r2SCAN on r2SCAN+rVV10 geometries gives a surface Al atom (bonded to 3 O, and to F of the adsorbate; 0.5 Å above the adsorbate-free surface's top heavy atom) beside reacted MoF6 (split into F4Mo (on Al and O) and 2 × F (on Al)) on clean α-Al$_2$O$_3$(0001) (adsorption density 0.73 nm⁻²) (remark: other products may be lower) a Bader charge of Al (ground state) of 2.49 e and a Bader charge of Al (with the core hole, counting its charge) of 3.00 e.